Calculated properties

In experiments on Ca3V2O8 (II, trigonal, R3c), the density is 3.172 g/cm³. According to r²SCAN, Ca3V2O8 in C2/m has a calculated density of 3.46 g/cm3, an energy above the convex hull of competing phases of 0 meV/atom and a cohesive energy of 6.02 eV atom⁻¹.
At the r²SCAN level, RaPd₂Hg₂ in I4/mmm shows a net magnetization of 0.0 Bohr magnetons per atom.
According to r²SCAN, NaSbO₂ in C2/c has a formation energy per atom of -1.6 eV atom⁻¹.
According to r2SCAN+rVV10, Cs₃OCl in P6₃/mmc has a formation energy per atom of -1.7 eV atom⁻¹.
At the r2SCAN, of the electrons alone, at long wavelengths level, Al(N₃)Cl₂ in C2/m shows a double refraction of 0.330 and a real part of the refractive index of 1.710.
At the r2SCAN+rVV10 level, CsTl₃I₄ in Cmmm shows a net magnetization of 0.0 Bohr magnetons per atom.
At the r²SCAN level, Rb₆ZnS₄ in P6₃mc shows an ε∞ (r2SCAN) of 3.49.
According to r2SCAN+rVV10, Pb₂(BO₃)(IO₃) in P3 has a net magnetization of 0.0 Bohr magnetons per atom.
According to PBEsol, harmonic, UMoB₄ in P6/mmm has a lowest non-acoustic phonon frequency at Γ using the PBEsol functional (negative values denote imaginary modes) of 154 cm-1, a highest Γ-point phonon frequency without LO-TO splitting (PBEsol) of 817 cm-1, a PBEsol-calculated frequency of the lowest-lying cell-doubling phonon (negative for an unstable mode) of 80 cm-1, a GGA-PBEsol frequency of the leading phonon instability (negative, 0 if absent) of 0 cm-1, an upper edge of the PBEsol phonon spectrum of 861 cm-1 and a PBEsol mean phonon frequency ⟨ω⟩ of 464 cm-1.
At the optB86b-vdW level, Tl₄PbO₃ in R3̄m shows a formation energy per atom of -0.7 eV atom⁻¹.
At the r²SCAN level, NaCaBO₃ in C2/m shows a net magnetization of 0.0 Bohr magnetons per atom.
According to HSE, RbLaTiO₄ in P4/nmm has a computed electronic band gap of 4.1 eV.
According to r2SCAN+rVV10, Cd₂GeTe₄ in I4̄2m has a formation energy per atom of -0.3 eV atom⁻¹.
According to r²SCAN, InMo₆S₈ Chevrel phase has a formation energy per atom of -0.8 eV atom⁻¹.
According to r2SCAN+rVV10, CsMgI₃ in P6₃/mmc has a net magnetization of 0.0 Bohr magnetons per atom.
According to r²SCAN, BaAgGe in P6̄m2 has a volume per atom of 29 Å³/atom.